Within HSE06, the Ca_{Al} defect in aluminum nitride AlN (charge 0, spin 1/2, about Cs symmetry, nucleus: Al with 4 N at 1.88 to 1.90 Å, 3.28 Å from the atom with the most spin, mean of 2 alike) is found to have a ²⁷Al quadrupolar coupling constant of 2.53 MHz, an EFG asymmetry (Vxx − Vyy)/Vzz of 0.69 and a Voronoi spin population of the atom of -0.001 electrons.